Calculated properties

Compound; Space group; Case; Functional; Remark; Result
ScAlO3; R32; +1.5% biaxial strain in the (10-10) plane; PET-OMAD-S (machine-learned potential); -; "strain-induced change in total energy 4.968 meV per atom; direction-averaged in-plane stress σ_ip (positive for tension) 5.190 GPa"
trigonal In5GaN6 (indium gallium nitride); No. 156; +1% strain applied along the [0001] axis; PET-MAD-S 1.6 (machine-learned potential); -; "strain-induced change in total energy 0.945 meV per atom; tension-positive uniaxial stress 2.029 GPa"
FeB-type SiTi; No. 62; biaxial ε_∥ = +1.6%, (010) plane; PET-MAD-S 1.6 (machine-learned potential); -; "strain-induced change in total energy 6.033 meV per atom; direction-averaged in-plane stress σ_ip (positive for tension) 4.115 GPa"
monoclinic ordered Ge0.5Si2.5N4; No. 6; biaxial ε_∥ = -0.8%, (001) plane; PET-OMat-S (machine-learned potential); -; "strain-induced change in total energy 1.901 meV per atom; direction-averaged in-plane stress σ_ip (positive for tension) -3.501 GPa"
monoclinic intermetallic Ag2Cu3InSn2; No. 6; shear strain of +1.5% between the [001] and [010] directions; PET-MAD-S 1.6 (machine-learned potential); -; "strain-induced change in total energy 0.280 meV per atom; stress in shear 0.339 GPa"
monoclinic SSe2; No. 5; biaxial ε_∥ = -3%, (001) plane; PET-OMAD-S+D3(BJ) (machine-learned potential); doubtful: it relaxed to a cell whose proportions differ from the given one's by over 8%; "strain-induced change in total energy 4.301 meV per atom; direction-averaged in-plane stress σ_ip (positive for tension) -1.195 GPa"
monoclinic intermetallic CoCuAl5; No. 8; +1.2% strain applied along the [010] axis; MACE-MPA-0 (machine-learned potential); -; "strain-induced change in total energy 0.829 meV per atom; tension-positive uniaxial stress 1.488 GPa"
SbSeI; Pnma; +1% uniaxial strain along [100]; r²SCAN+D3(BJ); doubtful: it includes the strain energy of another functional's geometry; strain-induced change in total energy -1.072 meV per atom
trigonal Al3AsP2; No. 156; biaxial ε_∥ = +2.4%, (0001) plane; SevenNet-0 (machine-learned potential); -; "strain-induced change in total energy 12.04 meV per atom; direction-averaged in-plane stress σ_ip (positive for tension) 3.669 GPa"
trigonal ScYAl2O6 (scandium yttrium aluminum oxide); No. 164; biaxial ε_∥ = +0.8%, (11-20) plane; SevenNet-l3i5 (machine-learned potential); -; "strain-induced change in total energy 1.230 meV per atom; direction-averaged in-plane stress σ_ip (positive for tension) 2.181 GPa"
orthorhombic intermetallic NbW2Mo; No. 47; under biaxial strain of -1.5% in the (001) plane, other dimensions fixed; DFT (PBE); doubtful; strain-induced change in total energy 14.81 meV per atom
orthorhombic ordered Ge0.25Si0.75; No. 31; biaxial ε_∥ = +3%, (010) plane; DFT (PBEsol); -; "strain-induced change in total energy 21.79 meV per atom; direction-averaged in-plane stress σ_ip (positive for tension) 5.474 GPa"
CsCl-type OsSi; -; shear strain of +3% between the [110] and [001] directions; DFT (PBEsol); -; "strain-induced change in total energy 2.849 meV per atom; stress in shear 2.609 GPa"
spinel Y2CdS4; Fd-3m; +1.5% biaxial strain in the (001) plane; PET-OMat-S (machine-learned potential); -; "strain-induced change in total energy 2.587 meV per atom; direction-averaged in-plane stress σ_ip (positive for tension) 1.076 GPa"
LiBiHf2O6; C2/m; -1.6% biaxial strain in the (001) plane; MACE-MPA-0+D3(BJ) (machine-learned potential); -; "strain-induced change in total energy 3.065 meV per atom; direction-averaged in-plane stress σ_ip (positive for tension) -2.024 GPa"
monoclinic intermetallic Fe7Ni; No. 12; biaxial ε_∥ = +1%, (001) plane; PET-OMat-S (machine-learned potential); -; "strain-induced change in total energy 2.277 meV per atom; direction-averaged in-plane stress σ_ip (positive for tension) 3.112 GPa"